Simulation summary

SevenNet-0 (machine-learned potential) gives Ca4ZnCdAs4 (space group Cm) a bulk elastic modulus of 42 GPa.
MACE-MPA-0 (machine-learned potential) predicts that W2Ni6MgZn3 (space group I4mm) has a shear modulus (VRH average) of 66.34 GPa, a polycrystalline Young's modulus (Hill) of 173.8 GPa, a highest Gamma-point phonon wavenumber of the calculated cell of 296.4 1/cm, an enthalpy of mixing ΔH_mix from the P4/mmm end members WNi3Zn2 and WNi3Mg2 of -6.392 meV per atom, a Poisson's ratio (Voigt–Reuss–Hill average) of 0.310 and a longitudinal sound velocity vl (polycrystalline) of 4.862 km s⁻¹.
PBEsol gives Cu2ZnSiS4 (space group Pmn21) (+2.25% uniaxial strain along [001]) a min. optical phonon freq. at Γ (imag. as negative) of 65.47 1/cm.
r2SCAN gives RuO2 (space group P42/mnm) (under uniaxial strain of +0.5% in the [100] direction) (remark: doubtful: the k-mesh, or the interpolation on it, may be too coarse) an EPC constant λ of 0.655.
PBEsol predicts that Zr6Al2GaC3 (space group C2/m) has a ΔEf of -0.72 eV atom⁻¹.
PBEsol gives MgZr3N (space group Pm-3m) a Drude ħω_p (rms average over x, y and z) of 3.650 eV, a directionally averaged resistivity–mean free path product of 16.58 10⁻¹⁶ Ω m², a Poisson's ratio (Voigt–Reuss–Hill average) of 0.267, a longitudinal sound velocity vl (polycrystalline) of 6.395 km s⁻¹, an aggregate shear-wave velocity VS of 3.604 km s⁻¹ and a ΘD (elastic) of 455.7 K.
PBEsol gives Ni6AlAs (space group P4/mmm) (remark: doubtful) an ab-plane electron-phonon resistivity at room temperature of 35.22 μΩ·cm, a phonon resistivity ρph parallel to c at room temperature of 36.07 μΩ·cm, an EPC constant λ of 0.127 and an electron MFP at room temperature of 7.790 nm.
LDA predicts that ordered CdSe0.5Te0.5 (space group P-4m2) (under uniaxial strain of -0.75% in the [001] direction) has a total energy per atom referenced to zero strain of 0.141 meV per atom and a σ_uniaxial (tensile > 0) of -0.195 GPa.
SCAN predicts that CoSnSb (space group F-43m) has a volume of 19.5 Å^3/atom.
r2SCAN gives KTlIn2Cl4 (space group P2/m) (remark: doubtful) an electron effective mass of 0.39 mₑ.
PET-OMAD-S (machine-learned potential) gives CdHgZnTe3 (space group Imm2) a volume of 32.2 Å^3/atom.
PBEsol+DMFT predicts that NbW2S4 (space group C2/m) has a maximum PM-phase persistent d-shell moment of 0.239 μ_B, a maximum short-time (τ = 0) d-shell moment of 1.726 μ_B and a ratio of the quasiparticle effective mass to the band mass of 1.105.
PBEsol predicts that Al7PAs6 (space group R3m) (remark: without LO-TO splitting) has a highest phonon wavenumber at q = 0 (without LO–TO splitting) of 437 1/cm.
PET-OMat-S (machine-learned potential) gives Ta2N (space group P63/mmc) a ΔEf of -0.68 eV atom⁻¹. Experiment gives Ta2N (hexagonal L'3, P63/mmc) a formation enthalpy of -64.7 kcal/mol (298 K).
PBEsol gives TaW3Nb2 (space group Cmm2) a longitudinal sound velocity vl (polycrystalline) of 4.920 km s⁻¹, an aggregate shear-wave velocity VS of 2.477 km s⁻¹ and a ΘD (elastic) of 324.6 K.
HSE06 predicts that rhombohedral Sb (space group R-3m) (ε_biax = +3% in the (10-10) plane, all other strains zero) has a min. optical phonon freq. at Γ (imag. as negative) of 125.3 1/cm.
N12-SX gives NiAuPb2 (space group P-3m1) ((10-10) biaxial strain, ε = -1.2%) a theoretical VBM–CBM gap of 0.00 eV.
r2SCAN gives GaAl2PAs2 (space group Imm2) a ΔEf of -0.60 eV atom⁻¹.
mBEEF predicts that Li2RaSnSe4 (space group I-42m) has a ΔEf of -1.28 eV atom⁻¹.
r2SCAN+rVV10 gives Hf2AgNi3Al2 (space group P-4m2) a volume of 14.6 Å^3/atom.
PBEsol predicts that Zn2Cd2SSeTe2 (space group Fmm2) has an electron effective mass of 0.07 mₑ.
HSE06 predicts that TiNi (space group Pnma) (on the lattice of TiIr) (remark: doubtful: the average over energy may be far from the value at the Fermi level itself, and can even change the other way) has a density of states N(E) averaged over approximately EF ± 0.2 eV of 0.317 states/eV per atom.
rVV10 gives Ti3Sn2S5Se5 (space group P3m1) (remark: without LO-TO splitting) a highest phonon wavenumber at q = 0 (without LO–TO splitting) of 327 1/cm.
r2SCAN predicts that HfAu4 (space group I4/m) (+1% [001] uniaxial strain, lateral dimensions fixed) has a mean nearest-neighbour (NN) spacing of 2.867 Å, a shortest Hf–X distance (X in the first shell) of 2.909 Å and a distance from Hf to its farthest first-shell neighbor of 2.959 Å.
PBEsol gives In2SnTeO8 (space group Cmmm) an aggregate shear-wave velocity VS of 3.270 km s⁻¹ and a ΘD (elastic) of 469.8 K.
sX-LDA gives NaGeO6I (space group P312) a theoretical minimum direct band gap of 5.538 eV.
HSE06 gives BaMg3Se4 (space group P63/mmc) a theoretical VBM–CBM gap of 2.46 eV.
HSEsol gives Ba3Zn3SbAs2H3 (space group R3) a volume of 20.9 Å^3/atom.
PBEsol gives Ra4As3PH4 (space group R3m) an elastic constant C33 of 36.54 GPa, an elastic constant C44 of 21.63 GPa, a highest Gamma-point phonon wavenumber of the calculated cell of 2106 1/cm, an enthalpy of mixing ΔH_mix from the R3m end members RaAsH and RaPH of 1.859 meV per atom, a Poisson's ratio (Voigt–Reuss–Hill average) of 0.279 and a longitudinal sound velocity vl (polycrystalline) of 2.929 km s⁻¹.
PET-OMat-S (machine-learned potential) gives In7NAs6 (space group R3m) a bulk elastic modulus of 52 GPa.
PBEsol gives FeGe3Se2Te2 (space group Cm) (remark: not the ground state) a min. optical phonon freq. at Γ (imag. as negative) of 33.58 1/cm.
rVV10 gives hexagonal Sb2Te (space group P-3m1) (+3% biaxial strain in the (0001) plane) a density of states N(E) averaged over approximately EF ± 0.2 eV of 0.056 states/eV per atom, a total energy per atom referenced to zero strain of 12.34 meV per atom and an average in-plane stress (σxx + σyy)/2 (tensile > 0) of 1.934 GPa.